DFT results

Compound & Space group & Functional & Result \\
\hline
HfNa2Cs2Se4 & No. 21 & HSE06 & crystallographic density Dx 3.876 g/cm3; mean nearest-neighbor separation 2.882 Å; a-axis lattice constant 6.899 Å; lattice parameter b 14.58 Å; cell length c 6.866 Å; mean bond length between the Se site and its 3 nearest neighbours 2.757 Å \\
Pb8S3O2SeTe2 & Pmm2 & PBEsol & crystallographic density Dx 8.159 g/cm3; mean nearest-neighbor separation 2.664 Å; a-axis lattice constant 4.137 Å; lattice parameter b 11.72 Å; cell length c 8.900 Å; d_avg (Pb site to first-shell neighbours) 2.787 Å \\
Cu3TeO3F3 & No. 146 & r²SCAN & crystallographic density Dx 5.717 g/cm3; mean nearest-neighbor separation 1.973 Å; a-axis lattice constant 5.356 Å; cell length c 14.84 Å; d_avg (Cu site to first-shell neighbours) 2.058 Å \\
MoTa11 & No. 65 & r²SCAN & crystallographic density Dx 16.15 g/cm3; mean nearest-neighbor separation 2.825 Å; a-axis lattice constant 4.655 Å; lattice parameter b 13.97 Å; cell length c 6.597 Å; mean bond length between the Mo site and its 8 nearest neighbours 2.814 Å \\
BaPbSn2O6 & P4/mmm & r²SCAN & crystallographic density Dx 8.118 g/cm3; mean nearest-neighbor separation 2.219 Å; a-axis lattice constant 4.110 Å; cell length c 8.211 Å; mean bond length between the Pb site and its 12 nearest neighbours 2.895 Å \\
BaAg2TlSe4 & I-42m & r²SCAN & crystallographic density Dx 6.518 g/cm3; mean nearest-neighbor separation 2.751 Å; a-axis lattice constant 7.315 Å; cell length c 8.316 Å; mean bond length between the Tl site and its 4 nearest neighbours 2.699 Å \\
Mg4In2AsPN8 & Pm & HSE06 & crystallographic density Dx 4.613 g/cm3; mean nearest-neighbor separation 1.855 Å; a-axis lattice constant 5.272 Å; lattice parameter b 6.506 Å; cell length c 5.718 Å; ∠(a, c) of the conventional cell 90.13 degrees \\
Al4Pd5Y & No. 123 & r²SCAN & crystallographic density Dx 7.831 g/cm3; mean nearest-neighbor separation 2.667 Å; a-axis lattice constant 3.109 Å; cell length c 15.99 Å; mean bond length between the Y site and its 14 nearest neighbours 3.139 Å \\